DFT results

OsW3Zr2 (20-25) surface (space group R-3m, No. 166); r2SCAN; work function 3.9 eV
Sc2AuAgO4 (space group P2/c, No. 13); r²SCAN+rVV10; net moment 0.0 μB/atom
V2W13MoSnAs (space group I4mm); r2SCAN; energy of formation 0.0 eV/atom
Sn3Ag4Ca2GeCl16 (space group P1, No. 1), carriers: holes; HSE06 with spin-orbit coupling where it matters, at 300 K; density-of-states mass of the holes in HSE06 0.90 mₑ
In6Au5Se12I (space group Fmm2, No. 42); HSEsol; net moment 0.0 μB/atom
BiSnLa4ON (space group Pmn2_1, No. 31); r2SCAN; volume 29 Å³/atom
In4SbSe3 (space group I4/mmm, No. 139); r²SCAN+rVV10; energy of formation -0.5 eV/atom
PtNi (space group I4_1/amd, No. 141); r2SCAN; density 16.03 g/cm³; energy above competing phases 39 meV/atom; cohesive energy 5.26 eV/atom; states at Fermi level 1.05 per eV per atom
AuLiK (space group P4/nmm, No. 129); r2SCAN; net moment 0.0 μB/atom
Au4W5Ta5 (space group Cmmm, No. 65); r2SCAN; volume 17 Å³/atom
GaDyO3 (space group P6_3cm, No. 185); r2SCAN; bulk modulus 178 GPa
AlCo6Fe5 (space group Immm, No. 71); r2SCAN; energy of formation -0.3 eV/atom